Computed values

When trigonal ordered Ge₀.₅Si₀.₅P (P3m1) is calculated with r²SCAN+rVV10, the V/N is 21 Å3/atom.